According to r2SCAN+rVV10, tetragonal Fr2CuCl5 (space group I4mm, #107) has a ΔE(VB1–VB2) of 0.25 eV.